Relaxed structures from a DFT study of Mn on B's site in Al7BN8 (Cm)

They can include metastable forms and reference structures, such as a clean host or a free molecule. Learned potentials proposed many of the starting structures, and made any amorphous part.

A periodic cell (Al42B5MnN48, charge +1, atomic moments summing to 2.8 μB), relaxed in r2SCAN with forces of up to 0.24 eV/Å left:
96
Lattice="9.7657 0 0.0055 4.8829 -9.1373 0.0027 -0.0177 0 -10.5579" pbc="T T T"
Al 4.997 -6.085 -10.538
N 12.892 -6.096 -10.535
Al 9.877 -3.059 -10.542
N 8.007 -3.046 -10.536
N 3.116 -0.004 -10.518
Al 4.999 -0.002 -10.539
Al 7.359 -7.609 -9.7
N 10.376 -7.588 -9.652
Al 12.252 -7.588 -9.663
N 5.497 -1.553 -9.661
Al 7.37 -1.552 -9.667
Al 2.468 -1.548 -9.723
N 5.484 -7.637 -9.632
Al 2.482 -4.616 -9.647
N 10.367 -4.595 -9.625
N 5.482 -4.543 -9.628
Al 7.362 -4.521 -9.639
N 10.361 -1.508 -9.639
Al 4.902 -7.568 -7.874
Al 9.901 -7.574 -7.874
N 7.983 -7.518 -7.875
Al 4.942 -4.587 -7.856
Al 9.823 -4.559 -7.853
N 3.087 -1.645 -7.927
Al 5.004 -1.572 -7.889
Al 9.783 -1.583 -7.881
N 12.762 -7.504 -7.799
N 3.032 -4.757 -7.799
N 7.912 -4.391 -7.792
N 7.877 -1.641 -7.804
N 5.534 -6.097 -6.988
N 10.593 -6.076 -6.993
B 12.216 -6.095 -6.988
Al 7.367 -5.991 -6.96
Al 2.481 -3.152 -6.982
N 5.706 -3.065 -7
N 10.414 -3.051 -6.988
B 7.329 -3.043 -6.991
N 0.703 -0.016 -7.025
Mn 2.578 -0.015 -7.031
N 5.457 -0.008 -6.997
Al 7.344 -0.006 -6.98
N 12.748 -6.095 -5.395
N 7.862 -3.036 -5.397
Al 4.876 -6.088 -5.27
N 3.125 -3.044 -5.261
Al 9.758 -3.044 -5.269
Al 4.965 -9.133 -5.215
N 7.91 -9.106 -5.198
Al 9.82 -9.129 -5.217
N 12.861 -9.135 -5.249
N 8.011 -6.078 -5.243
Al 9.891 -6.081 -5.242
Al 5.005 -3.049 -5.249
N 5.498 -4.594 -4.356
Al 7.378 -4.58 -4.352
Al 2.496 -4.545 -4.364
N 10.382 -4.535 -4.354
N 10.375 -1.542 -4.35
N 5.49 -7.588 -4.349
N 10.392 -7.617 -4.338
Al 12.267 -7.632 -4.347
Al 7.365 -7.52 -4.289
Al 2.483 -1.595 -4.31
N 5.502 -1.511 -4.345
Al 7.379 -1.499 -4.349
Al 4.956 -7.623 -2.563
Al 9.849 -7.594 -2.56
Al 4.961 -4.558 -2.579
Al 9.844 -4.578 -2.577
Al 4.965 -1.54 -2.566
Al 9.84 -1.512 -2.564
N 12.81 -7.742 -2.51
N 7.931 -7.468 -2.48
N 7.927 -4.69 -2.517
N 3.044 -4.447 -2.531
N 3.047 -1.66 -2.497
N 7.927 -1.393 -2.514
Al 7.392 -9.135 -1.698
B 12.225 -9.136 -1.717
N 5.712 -6.087 -1.731
B 7.344 -6.071 -1.708
N 10.435 -6.082 -1.708
Al 12.272 -6.089 -1.701
B 2.461 -3.069 -1.724
N 5.552 -3.052 -1.715
Al 7.389 -3.045 -1.702
N 10.594 -3.049 -1.735
N 0.671 0.001 -1.714
N 5.709 0.001 -1.736
N 2.986 -3.082 -0.155
N 7.869 -6.063 -0.129
N 7.874 0 -0.126
Al 9.77 -6.082 0
Al 4.885 -3.057 -0.007
Al 0.004 -0.001 -0.003

A periodic cell (Al105B14MnN120, charge +2, atomic moments summing to 1.9 μB), relaxed in r2SCAN:
240
Lattice="9.7746 -9.1373 5.2844 -9.7746 -9.1373 -5.2844 4.8652 -9.1373 -10.5552" pbc="T T T"
N -1.8 -19.799 -13.151
N -1.8 -16.75 -13.151
Al -4.878 -16.68 -13.173
Al 0.066 -22.878 -13.139
Al 0.066 -13.672 -13.139
N 0.815 -21.346 -12.278
Mn -2.332 -18.275 -12.296
N 0.608 -18.275 -12.268
N -4.235 -15.225 -12.274
N 0.815 -15.203 -12.278
Al -2.408 -15.126 -12.24
N 2.969 -21.328 -10.672
N 2.969 -15.221 -10.671
N -1.916 -12.179 -10.681
Al -4.911 -15.224 -10.553
Al -0.017 -12.175 -10.554
N 3.123 -24.371 -10.527
Al 0.128 -21.337 -10.521
Al 4.869 -21.322 -10.55
N -1.863 -18.275 -10.536
Al 0.082 -18.275 -10.501
N 3.107 -18.275 -10.526
N -1.757 -15.227 -10.531
Al 0.128 -15.213 -10.521
Al 4.869 -15.228 -10.55
N 3.123 -12.178 -10.527
Al 2.466 -10.689 -9.652
N 5.492 -25.912 -9.635
Al 2.482 -22.883 -9.637
N 5.489 -22.821 -9.63
N 0.615 -19.791 -9.619
Al 2.505 -19.778 -9.627
N 5.478 -19.823 -9.631
N 0.615 -16.759 -9.619
Al 2.505 -16.771 -9.627
N -4.277 -16.726 -9.631
Al -2.411 -16.653 -9.565
N 5.478 -16.726 -9.631
N -4.274 -13.737 -9.641
Al -2.395 -13.717 -9.633
N 0.601 -13.669 -9.627
Al 2.482 -13.666 -9.637
N 5.489 -13.729 -9.63
N 0.596 -10.681 -9.632
N 5.492 -10.637 -9.634
Al 4.942 -22.838 -7.855
Al 9.832 -19.803 -7.85
Al 9.832 -16.747 -7.85
Al -4.817 -13.696 -7.862
Al 4.943 -13.712 -7.855
Al -4.813 -10.674 -7.867
Al 4.897 -10.733 -7.888
Al 0.059 -10.648 -7.855
N 3.032 -22.973 -7.793
N 7.922 -22.689 -7.804
N 7.912 -19.919 -7.796
Al 0.08 -19.814 -7.834
Al 4.949 -19.783 -7.849
N 3.033 -19.675 -7.789
N 3.033 -16.875 -7.789
Al 4.949 -16.767 -7.849
Al 0.08 -16.737 -7.833
N -1.841 -16.621 -7.77
N 7.912 -16.631 -7.796
N 7.922 -13.861 -7.804
N -1.85 -13.833 -7.795
Al 0.068 -13.714 -7.848
N 3.032 -13.577 -7.793
N -6.732 -10.791 -7.805
N 3.018 -10.784 -7.8
N -1.854 -10.534 -7.801
N 3.018 -7.49 -7.8
N 0.657 -21.328 -6.983
Al 2.496 -21.323 -6.972
N 5.702 -21.318 -7.009
B 7.329 -21.294 -6.992
N 10.422 -21.31 -6.982
N 0.82 -18.275 -7.007
B 2.452 -18.275 -6.986
N 5.537 -18.275 -6.989
Al 7.375 -18.275 -6.976
N 10.584 -18.275 -7.005
B 7.33 -15.255 -6.992
N -4.065 -15.228 -7.014
B -2.435 -15.218 -6.976
N 0.657 -15.222 -6.983
Al 2.496 -15.227 -6.971
N 5.702 -15.232 -7.009
N 10.422 -15.239 -6.983
Al 7.367 -12.286 -6.956
B -7.317 -12.195 -7.022
N -4.227 -12.186 -7.003
Al -2.387 -12.182 -6.984
N 0.815 -12.18 -7.009
B 2.436 -12.19 -6.989
N 5.539 -12.187 -6.989
N -4.067 -9.137 -7.025
B -2.436 -9.137 -7.008
N 0.648 -9.138 -6.99
Al 2.48 -9.138 -6.98
N 5.621 -9.138 -7.008
N 2.976 -18.274 -5.394
N 12.741 -18.275 -5.386
N -1.908 -15.228 -5.391
N 7.859 -15.233 -5.397
N -6.78 -12.205 -5.422
N 2.972 -12.176 -5.396
N -1.909 -9.137 -5.405
N 2.972 -6.098 -5.396
N 3.136 -21.326 -5.25
Al 5.01 -21.319 -5.251
Al 4.876 -18.274 -5.274
N 8.013 -18.275 -5.253
Al 9.885 -18.275 -5.251
Al -0.007 -15.228 -5.268
Al 5.01 -15.23 -5.251
Al 9.758 -15.237 -5.27
Al -4.878 -12.197 -5.291
N -1.751 -12.19 -5.258
Al 0.123 -12.186 -5.253
Al 4.864 -12.188 -5.269
N -6.628 -9.137 -5.264
Al -4.742 -9.138 -5.274
Al -0.013 -9.137 -5.277
Al 0.123 -6.088 -5.254
Al 0.129 -18.275 -5.246
N 3.136 -15.223 -5.25
N 8.017 -12.185 -5.247
N 3.112 -9.137 -5.249
Al 4.959 -9.137 -5.185
Al -7.284 -10.662 -4.468
Al -7.284 -7.612 -4.468
N 0.614 -19.825 -4.353
Al 2.495 -19.832 -4.367
N 5.495 -19.772 -4.357
Al 7.374 -19.76 -4.361
Al -2.39 -16.785 -4.358
N 5.495 -16.777 -4.357
Al 7.374 -16.789 -4.36
N 0.615 -16.725 -4.353
Al 2.495 -16.717 -4.367
Al 12.241 -16.723 -4.367
N -4.27 -13.683 -4.358
Al -2.387 -13.676 -4.362
N 0.611 -13.729 -4.353
Al 2.489 -13.738 -4.364
N 5.5 -13.675 -4.357
N -4.26 -10.689 -4.378
Al -2.371 -10.694 -4.383
N 0.596 -10.634 -4.352
Al 2.471 -10.633 -4.357
N -4.26 -7.586 -4.378
Al -2.371 -7.58 -4.384
N 0.595 -7.64 -4.352
Al 2.471 -7.641 -4.357
N 0.611 -4.545 -4.353
Al 2.489 -4.537 -4.364
N 10.37 -16.731 -4.347
Al 7.38 -13.695 -4.349
N 10.375 -13.743 -4.343
Al 7.363 -10.76 -4.28
N 5.498 -10.687 -4.347
Al 0.076 -16.764 -2.578
Al 9.834 -16.765 -2.57
Al 4.961 -16.737 -2.582
Al 0.075 -13.693 -2.578
Al 4.957 -13.714 -2.578
Al 9.842 -13.699 -2.563
Al -4.694 -10.694 -2.598
Al 0.066 -10.672 -2.573
Al 4.945 -10.651 -2.557
Al -4.694 -7.581 -2.598
Al 0.066 -7.603 -2.573
Al 4.945 -7.622 -2.557
Al 0.075 -4.581 -2.578
N -1.839 -16.879 -2.516
N 7.921 -16.877 -2.516
N 3.043 -16.621 -2.52
N 3.04 -13.825 -2.524
N -1.842 -13.582 -2.515
N 7.925 -13.579 -2.511
N -1.866 -10.786 -2.52
N 7.933 -10.791 -2.486
N 3.034 -10.533 -2.522
N 3.034 -7.742 -2.522
N -1.866 -7.488 -2.52
N -1.842 -4.692 -2.515
N 3.04 -4.449 -2.523
N 0.669 -18.275 -1.708
Al 2.509 -18.274 -1.725
Al -2.378 -15.235 -1.701
N 0.829 -15.227 -1.736
B 2.458 -15.217 -1.737
N 5.548 -15.225 -1.719
Al 7.387 -15.23 -1.7
N 10.59 -15.233 -1.724
B 12.211 -15.223 -1.705
B -2.415 -12.205 -1.708
N 0.656 -12.181 -1.712
Al 2.497 -12.18 -1.703
N 5.71 -12.183 -1.729
B 7.34 -12.193 -1.692
Al -2.373 -9.137 -1.699
N 0.813 -9.137 -1.733
B 2.448 -9.137 -1.714
N 5.545 -9.137 -1.711
Al 7.386 -9.137 -1.676
B -2.416 -6.07 -1.708
N 0.656 -6.093 -1.712
Al 2.497 -6.094 -1.703
Al -2.378 -3.04 -1.701
N 0.829 -3.047 -1.736
N 2.995 -15.207 -0.138
N 7.867 -12.184 -0.107
N 2.98 -9.137 -0.122
Al 0.127 -15.218 0.012
Al 4.896 -15.215 -0.007
N 8.024 -15.222 0.026
N 3.14 -12.174 0.02
Al 5.018 -12.178 0.028
Al 9.768 -12.185 0.016
Al 0.131 -9.137 0.027
Al 4.881 -9.138 0.009
N 8.027 -9.137 0.04
N 3.14 -6.101 0.02
Al 5.018 -6.097 0.028
Al 0.128 -3.056 0.013
Al 2.504 -13.658 0.906
N 5.504 -13.729 0.927
Al 7.387 -13.736 0.922
Al 2.497 -10.687 0.914
N 5.503 -10.633 0.927
Al 7.384 -10.627 0.926
Al 2.497 -7.587 0.914
N 5.503 -7.642 0.927
Al 2.503 -4.617 0.906
Al 9.851 -10.648 2.706
N 7.935 -10.533 2.769
B 7.347 -9.137 3.564
Al 9.765 -9.138 5.281

A periodic cell (Al105B14MnN120, atomic moments summing to 3.7 μB), relaxed in r2SCAN:
240
Lattice="9.7746 -9.1373 5.2844 -9.7746 -9.1373 -5.2844 4.8652 -9.1373 -10.5552" pbc="T T T"
N -1.776 -19.984 -13.254
N -1.777 -16.566 -13.254
Al -4.864 -16.703 -13.158
Al 0.046 -22.871 -13.13
Al 0.046 -13.678 -13.13
N 0.821 -21.345 -12.279
Mn -2.31 -18.275 -12.307
N 0.523 -18.274 -12.269
N -4.246 -15.217 -12.273
N 0.821 -15.204 -12.279
Al -2.404 -15.135 -12.267
N 2.97 -21.326 -10.672
N 2.97 -15.223 -10.672
N -1.921 -12.174 -10.674
Al 4.865 -21.321 -10.551
Al -4.907 -15.227 -10.555
Al 4.865 -15.229 -10.551
Al -0.024 -12.179 -10.552
Al 4.864 -9.137 -10.553
N 3.116 -24.365 -10.532
Al 0.111 -21.326 -10.528
Al 0.004 -18.274 -10.468
N 3.091 -18.274 -10.539
N -1.77 -15.227 -10.531
Al 0.11 -15.223 -10.528
N 3.116 -12.184 -10.532
N -1.858 -18.275 -10.339
N 5.481 -25.907 -9.641
Al 2.476 -22.877 -9.641
N 5.485 -22.818 -9.631
N 0.62 -19.797 -9.615
Al 2.491 -19.775 -9.634
N 5.471 -19.818 -9.632
N 0.62 -16.753 -9.615
Al 2.491 -16.774 -9.633
N -4.293 -16.719 -9.623
Al -2.409 -16.683 -9.562
N 5.471 -16.731 -9.632
N -4.281 -13.731 -9.639
Al -2.4 -13.727 -9.638
N 0.596 -13.675 -9.631
Al 2.476 -13.672 -9.64
N 5.485 -13.732 -9.631
N 0.596 -10.683 -9.634
Al 2.472 -10.693 -9.648
N 5.482 -10.642 -9.641
Al 4.939 -22.843 -7.853
Al -4.821 -13.698 -7.861
Al 0.06 -13.715 -7.851
Al 4.939 -13.706 -7.853
Al -4.819 -10.672 -7.863
Al 4.912 -10.708 -7.873
Al 0.063 -10.647 -7.856
N 3.023 -22.966 -7.799
N 7.904 -22.643 -7.786
N 7.907 -19.906 -7.796
Al 0.063 -19.82 -7.839
Al 4.941 -19.782 -7.849
Al 9.824 -19.804 -7.848
N 3.027 -19.672 -7.792
N 3.027 -16.878 -7.791
Al 4.941 -16.767 -7.85
Al 0.063 -16.73 -7.839
Al 9.824 -16.746 -7.848
N 7.907 -16.644 -7.795
N 7.904 -13.907 -7.786
N -1.855 -13.826 -7.793
N 3.023 -13.583 -7.798
N -6.736 -10.788 -7.81
N 3.009 -10.795 -7.802
N -1.853 -10.533 -7.799
N 3.008 -7.479 -7.802
N -1.857 -16.59 -7.742
N 0.652 -21.329 -6.981
Al 2.491 -21.321 -6.975
N 5.691 -21.311 -7.01
B 7.33 -21.3 -7.003
N 10.417 -21.311 -6.983
N 0.807 -18.275 -7.01
B 2.442 -18.275 -6.991
N 5.529 -18.275 -6.986
Al 7.368 -18.275 -6.971
N 10.579 -18.275 -7.004
N -4.075 -15.225 -7.005
B -2.436 -15.229 -6.973
N 0.652 -15.221 -6.981
Al 2.491 -15.229 -6.975
N 5.69 -15.238 -7.01
B 7.33 -15.25 -7.003
N 10.417 -15.238 -6.983
Al 7.371 -12.278 -6.982
B -7.318 -12.205 -7.015
N -4.23 -12.186 -7.004
Al -2.391 -12.181 -6.982
N 0.808 -12.181 -7.012
B 2.434 -12.184 -6.997
N 5.529 -12.194 -6.988
N -4.067 -9.137 -7.024
B -2.434 -9.137 -7.003
N 0.655 -9.137 -6.993
Al 2.495 -9.138 -6.978
N 5.53 -9.137 -7.012
N -6.793 -12.215 -5.459
N 2.968 -18.275 -5.396
N 12.738 -18.275 -5.387
N -1.916 -15.22 -5.377
N 7.853 -15.239 -5.389
N 2.967 -12.178 -5.4
N -1.897 -9.137 -5.408
N 2.967 -6.096 -5.4
N 3.13 -21.322 -5.253
Al 5.007 -21.318 -5.252
Al 4.869 -18.275 -5.272
Al -0.015 -15.225 -5.268
N 3.13 -15.227 -5.252
Al 5.007 -15.231 -5.252
Al 9.751 -15.233 -5.269
Al -4.892 -12.186 -5.292
N -1.753 -12.187 -5.256
Al 0.121 -12.185 -5.255
Al 4.868 -12.185 -5.271
N -6.637 -9.138 -5.257
Al -4.753 -9.138 -5.267
Al -0.004 -9.137 -5.278
Al 0.121 -6.09 -5.255
Al 0.119 -18.275 -5.249
N 8.009 -18.275 -5.248
Al 9.884 -18.274 -5.249
N 8.005 -12.185 -5.246
N 3.104 -9.137 -5.241
Al 4.975 -9.137 -5.21
N 0.607 -19.825 -4.355
Al 2.488 -19.832 -4.365
N 5.49 -19.77 -4.354
Al 7.37 -19.763 -4.358
Al -2.396 -16.783 -4.357
N 5.49 -16.779 -4.354
Al 7.37 -16.787 -4.357
N 0.606 -16.725 -4.356
Al 2.488 -16.718 -4.365
Al 12.246 -16.719 -4.364
N -4.286 -13.677 -4.353
Al -2.401 -13.668 -4.357
N 0.608 -13.728 -4.355
Al 2.488 -13.735 -4.37
N 5.493 -13.681 -4.354
Al 7.374 -13.685 -4.354
Al -7.276 -10.684 -4.44
N -4.243 -10.686 -4.391
Al -2.375 -10.687 -4.381
N 0.596 -10.636 -4.35
Al 2.477 -10.632 -4.356
Al -7.276 -7.592 -4.441
N -4.244 -7.588 -4.391
Al -2.376 -7.587 -4.381
N 0.596 -7.638 -4.35
Al 2.477 -7.642 -4.356
N 0.608 -4.547 -4.355
Al 2.488 -4.54 -4.37
N 10.37 -16.728 -4.35
N 10.37 -13.737 -4.347
N 5.481 -10.693 -4.339
Al 7.366 -10.729 -4.278
Al 0.073 -16.762 -2.577
Al 9.838 -16.765 -2.571
Al 4.955 -16.739 -2.578
Al 0.07 -13.691 -2.58
Al 4.953 -13.713 -2.577
Al 9.835 -13.697 -2.567
Al -4.77 -10.719 -2.621
Al 0.053 -10.667 -2.572
Al 4.943 -10.652 -2.56
Al -4.77 -7.555 -2.621
Al 0.054 -7.608 -2.572
Al 4.943 -7.622 -2.56
Al 0.07 -4.584 -2.58
N -1.845 -16.878 -2.515
N 7.922 -16.879 -2.515
N 3.038 -16.624 -2.526
N 3.035 -13.817 -2.533
N -1.846 -13.579 -2.517
N 7.92 -13.586 -2.509
N -1.873 -10.775 -2.517
N 7.918 -10.823 -2.458
N 3.029 -10.531 -2.515
N 3.029 -7.743 -2.515
N -1.873 -7.499 -2.517
N -1.846 -4.695 -2.517
N 3.035 -4.458 -2.533
N 0.663 -18.275 -1.713
Al 2.505 -18.275 -1.709
Al -2.383 -15.231 -1.703
N 0.819 -15.222 -1.741
B 2.457 -15.208 -1.731
N 5.545 -15.226 -1.72
Al 7.384 -15.231 -1.698
N 10.583 -15.231 -1.727
B 12.209 -15.228 -1.712
B -2.43 -12.201 -1.707
N 0.651 -12.178 -1.715
Al 2.493 -12.179 -1.703
N 5.7 -12.186 -1.72
B 7.339 -12.183 -1.689
Al -2.44 -9.137 -1.701
N 0.809 -9.137 -1.732
B 2.443 -9.137 -1.713
N 5.54 -9.137 -1.707
Al 7.383 -9.137 -1.685
B -2.431 -6.074 -1.707
N 0.651 -6.097 -1.714
Al 2.493 -6.096 -1.703
N 0.819 -3.053 -1.741
Al -2.383 -3.043 -1.702
N 2.982 -15.198 -0.175
N 7.859 -12.192 -0.092
N 2.977 -9.137 -0.12
Al 0.126 -15.22 0.015
Al 4.882 -15.226 -0.007
N 8.022 -15.225 0.028
N 3.13 -12.173 0.023
Al 5.008 -12.182 0.032
Al 9.759 -12.188 0.017
Al 0.113 -9.137 0.021
Al 4.878 -9.137 0.011
N 8.017 -9.137 0.041
N 3.131 -6.103 0.023
Al 5.008 -6.092 0.033
Al 0.126 -3.054 0.015
Al 2.501 -13.664 0.912
N 5.489 -13.735 0.931
Al 7.374 -13.744 0.927
Al 2.49 -10.685 0.916
N 5.497 -10.634 0.93
Al 7.379 -10.629 0.927
Al 2.49 -7.59 0.917
N 5.497 -7.64 0.93
Al 2.501 -4.612 0.912
Al 9.848 -10.65 2.708
N 7.93 -10.534 2.769
B 7.344 -9.137 3.568

A periodic cell (Al105B14MnN120, charge -1, atomic moments summing to 4.5 μB), relaxed in r2SCAN:
240
Lattice="9.7746 -9.1373 5.2844 -9.7746 -9.1373 -5.2844 4.8652 -9.1373 -10.5552" pbc="T T T"
N -1.733 -20.032 -13.277
N -1.733 -16.518 -13.277
Al -4.897 -16.709 -13.15
Al 0.045 -22.861 -13.126
Al 0.045 -13.689 -13.125
N 0.839 -21.345 -12.277
Mn -2.374 -18.275 -12.31
N 0.573 -18.275 -12.269
N -4.248 -15.219 -12.275
N 0.839 -15.205 -12.277
Al -2.401 -15.145 -12.272
N 2.982 -21.326 -10.67
N 2.982 -15.224 -10.67
N -1.921 -12.178 -10.671
Al -4.908 -15.234 -10.56
Al -0.026 -12.183 -10.553
N 3.117 -24.361 -10.533
Al 0.112 -21.317 -10.531
Al 4.872 -21.324 -10.547
Al 0.004 -18.275 -10.481
N 3.109 -18.275 -10.534
N -1.769 -15.231 -10.53
Al 0.112 -15.232 -10.531
Al 4.872 -15.226 -10.547
N 3.117 -12.189 -10.533
Al 4.868 -9.137 -10.538
N -1.826 -18.275 -10.293
N 5.48 -25.904 -9.635
Al 2.478 -22.871 -9.641
N 5.49 -22.82 -9.629
N 0.634 -19.797 -9.616
Al 2.496 -19.776 -9.636
N 5.478 -19.82 -9.629
N 0.633 -16.753 -9.615
Al 2.496 -16.774 -9.636
N -4.301 -16.724 -9.626
Al -2.412 -16.697 -9.567
N 5.478 -16.73 -9.629
N -4.283 -13.735 -9.64
Al -2.401 -13.735 -9.639
N 0.597 -13.679 -9.634
Al 2.479 -13.679 -9.641
N 5.49 -13.73 -9.629
N 0.589 -10.685 -9.64
Al 2.463 -10.702 -9.648
N 5.48 -10.646 -9.635
Al 4.938 -22.847 -7.853
Al -4.817 -13.698 -7.861
Al 0.058 -13.72 -7.854
Al 4.938 -13.703 -7.853
Al -4.817 -10.67 -7.861
Al 4.878 -10.703 -7.866
Al 0.075 -10.646 -7.853
N 3.022 -22.956 -7.801
N 7.902 -22.634 -7.778
N 7.91 -19.903 -7.794
Al 0.06 -19.819 -7.848
Al 4.943 -19.783 -7.848
Al 9.825 -19.804 -7.846
N 3.03 -19.67 -7.791
N 3.03 -16.88 -7.791
Al 4.943 -16.767 -7.848
Al 0.06 -16.732 -7.848
Al 9.825 -16.746 -7.846
N 7.91 -16.647 -7.794
N 7.901 -13.916 -7.778
N -1.854 -13.828 -7.795
N 3.022 -13.593 -7.801
N -6.734 -10.783 -7.811
N 2.975 -10.832 -7.808
N -1.847 -10.534 -7.798
N 2.975 -7.443 -7.807
N -1.862 -16.583 -7.736
N 0.649 -21.325 -6.98
Al 2.489 -21.319 -6.977
N 5.689 -21.312 -7.011
B 7.334 -21.311 -7.008
N 10.417 -21.314 -6.984
N 0.804 -18.275 -7.011
B 2.444 -18.275 -6.997
N 5.531 -18.275 -6.985
Al 7.371 -18.275 -6.971
N 10.581 -18.275 -7.003
N -4.076 -15.227 -7.004
B -2.433 -15.239 -6.976
N 0.649 -15.225 -6.98
Al 2.489 -15.232 -6.977
N 5.688 -15.238 -7.012
B 7.334 -15.239 -7.008
N 10.417 -15.236 -6.984
Al 7.373 -12.267 -6.989
B -7.311 -12.205 -7.005
N -4.227 -12.185 -7.004
Al -2.387 -12.183 -6.982
N 0.798 -12.191 -7.009
B 2.424 -12.177 -7.01
N 5.526 -12.193 -6.992
N -4.062 -9.137 -7.022
B -2.425 -9.137 -7.002
N 0.679 -9.138 -6.997
Al 2.541 -9.138 -6.975
N 5.319 -9.137 -7.019
N -6.789 -12.212 -5.468
N 2.97 -18.275 -5.398
N 12.737 -18.275 -5.379
N -1.916 -15.22 -5.371
N 7.853 -15.235 -5.386
N 2.964 -12.179 -5.397
N -1.876 -9.137 -5.416
N 2.964 -6.096 -5.397
N 3.13 -21.321 -5.253
Al 5.009 -21.321 -5.253
Al 4.871 -18.275 -5.269
Al -0.015 -15.226 -5.266
N 3.13 -15.229 -5.253
Al 5.009 -15.229 -5.253
Al 9.748 -15.229 -5.268
Al -4.886 -12.176 -5.286
N -1.749 -12.191 -5.256
Al 0.121 -12.191 -5.253
Al 4.867 -12.178 -5.276
N -6.632 -9.138 -5.253
Al -4.745 -9.138 -5.258
Al 0.017 -9.138 -5.284
Al 0.121 -6.084 -5.254
Al 0.121 -18.275 -5.249
N 8.007 -18.275 -5.247
Al 9.88 -18.275 -5.249
N 8.005 -12.181 -5.246
N 3.061 -9.137 -5.207
Al 4.931 -9.137 -5.226
N 0.607 -19.824 -4.353
Al 2.49 -19.83 -4.363
N 5.493 -19.772 -4.354
Al 7.375 -19.766 -4.356
Al -2.394 -16.782 -4.355
N 5.493 -16.777 -4.355
Al 7.375 -16.784 -4.355
N 0.607 -16.727 -4.353
Al 2.49 -16.72 -4.363
N 10.363 -16.727 -4.355
Al 12.238 -16.711 -4.363
N -4.288 -13.675 -4.35
Al -2.401 -13.665 -4.355
N 0.612 -13.732 -4.352
Al 2.492 -13.734 -4.371
N 5.491 -13.678 -4.356
Al 7.373 -13.678 -4.356
Al -7.27 -10.685 -4.423
N -4.22 -10.683 -4.393
Al -2.36 -10.684 -4.383
Al -7.27 -7.59 -4.423
N -4.22 -7.592 -4.393
Al -2.36 -7.591 -4.383
N 0.612 -4.543 -4.352
Al 2.491 -4.541 -4.371
N 10.372 -13.733 -4.349
N 5.473 -10.688 -4.342
Al 7.363 -10.715 -4.283
N 0.589 -10.644 -4.346
Al 2.466 -10.637 -4.347
N 0.589 -7.631 -4.346
Al 2.466 -7.638 -4.347
Al 0.076 -16.764 -2.571
Al 9.849 -16.766 -2.569
Al 4.958 -16.741 -2.577
Al 0.074 -13.693 -2.578
Al 4.957 -13.713 -2.577
Al 9.832 -13.693 -2.57
Al -4.763 -10.711 -2.62
Al 0.058 -10.67 -2.568
Al 4.944 -10.65 -2.565
Al -4.763 -7.565 -2.62
Al 0.058 -7.606 -2.569
Al 4.944 -7.624 -2.565
Al 0.074 -4.582 -2.578
N -1.844 -16.879 -2.512
N 7.928 -16.878 -2.514
N 3.041 -16.629 -2.526
N 3.039 -13.816 -2.534
N -1.84 -13.583 -2.518
N 7.92 -13.584 -2.512
N -1.857 -10.777 -2.517
N 7.913 -10.829 -2.452
N 3.029 -10.534 -2.507
N 3.029 -7.741 -2.507
N -1.857 -7.498 -2.517
N -1.839 -4.692 -2.518
N 3.039 -4.459 -2.534
N 0.662 -18.275 -1.705
Al 2.506 -18.275 -1.701
Al -2.383 -15.228 -1.702
N 0.82 -15.223 -1.739
B 2.464 -15.207 -1.72
N 5.547 -15.226 -1.719
Al 7.388 -15.229 -1.698
N 10.572 -15.221 -1.725
B 12.199 -15.235 -1.725
B -2.425 -12.2 -1.705
N 0.657 -12.181 -1.711
Al 2.498 -12.181 -1.699
N 5.698 -12.184 -1.72
B 7.342 -12.173 -1.692
Al -2.422 -9.137 -1.7
N 0.819 -9.137 -1.731
B 2.45 -9.137 -1.71
N 5.542 -9.137 -1.707
Al 7.383 -9.138 -1.688
B -2.425 -6.075 -1.705
N 0.657 -6.094 -1.711
Al 2.498 -6.093 -1.698
N 0.82 -3.052 -1.74
Al -2.382 -3.047 -1.702
N 2.986 -15.201 -0.184
N 7.859 -12.193 -0.086
N 2.981 -9.137 -0.113
Al 0.129 -15.224 0.02
Al 4.888 -15.237 -0.001
N 8.025 -15.221 0.028
N 3.133 -12.178 0.029
Al 5.01 -12.186 0.033
Al 9.759 -12.187 0.019
Al 0.123 -9.138 0.022
Al 4.881 -9.138 0.009
N 8.017 -9.137 0.041
N 3.133 -6.097 0.029
Al 5.01 -6.09 0.033
Al 0.129 -3.051 0.02
Al 2.506 -13.674 0.918
N 5.487 -13.738 0.934
Al 7.373 -13.747 0.929
Al 2.496 -10.688 0.92
N 5.499 -10.635 0.931
Al 7.381 -10.63 0.929
Al 2.496 -7.588 0.92
N 5.498 -7.64 0.931
Al 2.506 -4.601 0.918
Al 9.85 -10.649 2.713
N 7.931 -10.534 2.772
B 7.347 -9.138 3.576
